Computed values

monoclinic MnSnSe4 [#10]; TASK; density of states within about 0.2 eV of the Fermi level 0.151 states/eV per atom; spin polarisation near the Fermi level 87.61 %; largest spin moment on one atom 3.771 μB
(110) cubic TaRu2Fe surface [#225], 6.5 Å thick; PET-OMat-S (machine-learned potential); surface energy 2.39 J/m2
ScGeO [P4/nmm], Cl substituting for O, 1 in 8; r2SCAN; substitution energy 4.66 eV
tetragonal Nb2MoNi [#123]; vdW-DF-C09; density of states within about 0.2 eV of the Fermi level 1.004 states/eV per atom; mean Fermi velocity 3.125 10⁵ m/s
tetragonal MnN [#87]; HSE12; density of states within about 0.2 eV of the Fermi level 0.076 states/eV per atom
In4AlN2As3 [P1]; SG4; density of states within about 0.4 eV of the Fermi level 0.126 states/eV per atom
rhombohedral NiSnO3 [#148]; WC; magnetic moment 0.40 μB/atom
orthorhombic YIrGe [#62]; BEEF-vdW; density of states within about 0.4 eV of the Fermi level 0.439 states/eV per atom